First-principles data

HSE06 gives Si$_{11}$C$_{3}$ (space group Cm) a density of states within about 0.4 eV of the Fermi level of 0.069 states/eV per atom.

PBEsol gives the point defect As$_\text{S}$ (site 4 of 5) in MgPb$_{3}$S$_{4}$ (space group C2/m) (1 out of 24) a calculated gap between filled and empty levels of 0.000 eV.

r2SCAN gives the point defect Zr$_\text{Y}$ in YScAg$_{4}$ (space group P4/mmm) (1 out of 4) a density of states within about 0.4 eV of the Fermi level of 0.397 states/eV per atom.

r2SCAN+D3(BJ) gives a (110)-oriented Ag$_{4}$CuIn surface (space group P4/mmm) (6.3 Å thick film) a work function of 4.4 eV.

r2SCAN predicts that the point defect Al$_\text{Ti}^{0}$ in TiPd$_{4}$Al$_{3}$ (space group R-3m) (simulation box of 32 atoms) has a mean outward shift of the defect site's first shell of neighbours of -0.005 Å and a largest shift of a host atom of 0.044 Å.

AM05 predicts that SrMoF6 (space group I4/m) (remark: doubtful: it includes the strain energy of another functional's geometry) has a formation energy of -3.0 eV/atom.

r2SCAN gives Ba4GeBr4 (space group C2/m) a mean electron effective mass of 0.56 m_e.

MACE-MPA-0+D3(BJ) (machine-learned potential) predicts that Ca$_{6}$Si$_{2}$SO (space group C2/m) has a shear modulus (Hill average) of 24.64 GPa, a Young's modulus (Hill average) of 63.80 GPa, a highest zone-centre vibration of the computed cell of 327.2 cm⁻¹, a Poisson's ratio (Hill average) of 0.295, a longitudinal speed of sound in a polycrystal of 5.893 km/s and a transverse speed of sound in a polycrystal of 3.180 km/s.

r2SCAN+SOC gives Pt$_{3}$Ge$_{2}$Si$_{2}$ (space group P-1) a density of states within about 0.4 eV of the Fermi level of 0.287 states/eV per atom.

MS2 predicts that As substituting for Te (next to 1 In and 2 Sb) in a sheet of BiInSb2Te6 (1 in 12) has a largest spin moment on one atom of 0.123 μB.

MS-B86bl gives CaScTaIr$_{2}$ (space group I-4m2) a density of states within about 0.2 eV of the Fermi level of 0.692 states/eV per atom.

PBEsol predicts that Cr$_{5}$Fe$_{3}$ (space group Cmmm) has a density of states within about 0.2 eV of the Fermi level of 0.786 states/eV per atom, a spin polarisation near the Fermi level of 13.31 %, a shear modulus (Hill average) of 122.6 GPa, a Young's modulus (Hill average) of 317.0 GPa, a largest spin moment on one atom of 2.290 μB and a Poisson's ratio (Hill average) of 0.293.